First-principles data

Q: What does transition-state theory on HSE06-D3(BJ)//r2SCAN+rVV10 with a CCSD(T) cluster correction give for the etch step (*Si)(*SiH)2SiF + HF(g) + NH3(g) → (*Si)(*SiH)SiF2 + *SiH2 + NH3(g) (HF breaking the Si-Si chain bond, with NH3 as the proton's relay) on (110)-oriented silicon in which every top surface atom carries one H atom (1.25 nm² surface cell) (remark: r2SCAN+rVV10 missed its lab check on barriers)?
A: The log10(k/s⁻¹) for barrier crossing from the adsorbed state at 25 °C is -13.5, the log10(k/s⁻¹) for barrier crossing from the adsorbed state at 250 °C is -2.6 and the log10(k/s⁻¹) for barrier crossing from the adsorbed state at 600 °C is 3.1.

Task: estimate the transition-state theory on HSE06-D3(BJ)//r2SCAN+rVV10 with a CCSD(T) cluster correction result for the reaction Cl* + H* → HCl(g) (recombinative desorption) at two neighbouring atoms of a step's edge (Ge-Cl and Ge-H) on stepped Si(001)-(2×1) with nonrebonded SB steps, H-terminated except at the reaction site (4.73 nm² surface cell) (remark: r2SCAN+rVV10 missed its lab check on barriers; a spin crossing wasn't calculated; a state with two lone dangling bonds may have a lower, spin-polarized form; the products lie above the transition state; the saddle may be that of another motion).
Answer: log10 of k in 1/s for the activated step at a temperature of 400 °C -3.1, log10 of k in 1/s for the activated step at a temperature of 600 °C 0.9, log10 of k in 1/s for the activated step at a temperature of 800 °C 3.4 and log10 of k in 1/s for the activated step at a temperature of 1000 °C 5.1

Task: estimate the transition-state theory on rev-vdW-DF2//r2SCAN+rVV10 result for the etch step (*O)3SiF + Cl(g) → (*O)2SiClF + *O• (Cl• breaking the Si-O back bond, from the Si side) on α-cristobalite SiO$_2$(101) with a surface fluorine density of 4.9 nm⁻² (1.63 nm² surface cell) (remark: r2SCAN+rVV10 missed its lab check on barriers; a lower path may exist; semilocal DFT tends to lower or remove radicals' barriers).
Answer: log10(k/s⁻¹) for barrier crossing from the adsorbed state at 25 °C -7.0 and log10(k/s⁻¹) for barrier crossing from the adsorbed state at 250 °C 1.4